the reaction CH3O* → CH3* + O* on Mo(111) / harmonic transition-state theory on r2SCAN+rVV10//rev-vdW-DF2 (remark: the same calculation in rev-vdW-DF2 missed its lab check on barriers) / decadic logarithm of the forward rate coefficient in s⁻¹ at 200 °C -0.7 / decadic logarithm of the forward rate coefficient in s⁻¹ at 300 °C 1.6 / decadic logarithm of the forward rate coefficient in s⁻¹ at 400 °C 3.3 / log10 of the reverse reaction rate per site in s⁻¹ at unit coverages and 300 °C -8.8
CH2C(O)CHC(C)O* dissociation into CH2C(O)CHCO* and C* on Ru(0001) / harmonic transition-state theory on optB88-vdW//rev-vdW-DF2 (remark: the same calculation in rev-vdW-DF2 missed its lab check on barriers) / decadic logarithm of the forward rate coefficient in s⁻¹ at 200 °C 5.5 / decadic logarithm of the forward rate coefficient in s⁻¹ at 300 °C 7.0 / decadic logarithm of the forward rate coefficient in s⁻¹ at 400 °C 8.0 / log10 of the reverse reaction rate per site in s⁻¹ at unit coverages and 300 °C 2.6